DFT results

Ni12CaB6 [No. 166] by r2SCAN => bulk modulus B 195 GPa